## B2 PdCu (Pm-3m), Mg substituting for Cu, 1 in 16
DFT-r2SCAN results
remark: doubtful
D(E) averaged from about 0.4 eV below to about 0.4 eV above E_F: 0.714 states/eV per atom

## Cu1 Fe2 Ni9 (#123)
BEEF-vdW results
D(E) averaged from about 0.4 eV below to about 0.4 eV above E_F: 0.890 states/eV per atom
spin polarization near the Fermi level: -58.04 %
maximum site-projected spin moment: 2.798 μ_B

## niobium digermanide (#153), Zr substituting for Nb, on 1 of 9 sublattice sites
HISS results
D(E) averaged from about 0.4 eV below to about 0.4 eV above E_F: 0.265 states/eV per atom

## C1 Co2 Mg1 Rh1 (#123), neutral Mg antisite on the Rh site, cell size N_atoms = 30
DFT-PBEsol results
D(E) averaged from about 0.4 eV below to about 0.4 eV above E_F: 0.823 states/eV per atom
spin polarization near the Fermi level: -15.05 %
net spin magnetisation per cell: 2.779 μ_B
maximum site-projected spin moment: 0.408 μ_B

## Mo4 Nb1 S1 Se9 (#8)
HSE06+D3(BJ) results
D(E) averaged from about 0.4 eV below to about 0.4 eV above E_F: 0.273 states/eV per atom

## NiPo (P63/mmc), neutral Po vacancy, 32-atom cell
DFT-HSE06 results
D(E) averaged from about 0.4 eV below to about 0.4 eV above E_F: 0.453 states/eV per atom

## Pd3 Ta1 (#194)
LDA (VWN) results
D(E) averaged from about 0.4 eV below to about 0.4 eV above E_F: 0.463 states/eV per atom

## Ge1 Pt2 Si2 (#2), neutral Si vacancy (4-fold site), cell size N_atoms = 30
r2SCAN+D3(BJ) results
D(E) averaged from about 0.4 eV below to about 0.4 eV above E_F: 0.311 states/eV per atom